compound	symmetry	case	theory	density [g/cm³]	mean distance to the nearest neighbour [Å]
Pd2TeSeS2	P1, triclinic	P1 ordered phase, 56% dissimilar pairs	GGA-PBEsol	6.266	2.329